First-principles data

Crystal, Space group, Functional, Magnetocrystalline anisotropy constant [MJ/m³], E_MAE [meV per magnetic atom]
CoNi5, P-6m2, r2SCAN+SOC, -0.078, -0.0052